DFT results

crystal, space group, case, theory, remark, result
Rb₃NbSeTe₃, #160, -, hybrid DFT (HSE06), -, calculated VBM–CBM gap 1.96 eV
C4H4GaI3N2, P-1, +1.6% biaxial strain in the (001) plane, r²SCAN+D3(BJ), doubtful, m_e* 4.64 m0
La₂FeO₄, #69, -, DFT (r2SCAN), -, formation energy -3.01 eV atom⁻¹
Pt₄Cu₂InGa, #139, -, DFT (PBEsol), -, DOS near E_F (about ±0.2 eV) 0.227 states/eV per atom
Ba₂Bi₂O₅, #14, at 4.5 GPa, hybrid DFT (HSE06), -, calculated VBM–CBM gap 2.74 eV
Ca₂Si₃O₈, #12, -0.5% biaxial strain in the (001) plane, HSE06+BSE, -, R(589 nm) 8.616 %; refractive index at a wavelength of 589 nm 1.831
RbNCO, #160, -, vdW-DF2, -, lowest optical-branch frequency at the BZ center (negative for an imaginary mode) 116.3 cm-1
Ba4AsSe3, Pm-3m, -, DFT (r2SCAN), -, calculated VBM–CBM gap 0.00 eV
PbMgS2, Pmmn, -, DFT (PBEsol), -, formation energy -0.90 eV atom⁻¹
VPt, P4/nmm, -, hybrid DFT (HSE06), -, DOS near E_F (about ±0.2 eV) 0.440 states/eV per atom; average band velocity magnitude at E_F 6.441 10⁵ m/s
Pt₂S₃Te, #156, -, r²SCAN+D3(BJ), -, lattice parameter a 3.669 Å; lattice constant c 10.30 Å; calculated density 8.487 g/cm3; average distance from each atom to its closest neighbor 2.458 Å
Sn₄Cd₄Te₃Se₅, #35, -, r²SCAN+rVV10, -, calculated VBM–CBM gap 0.30 eV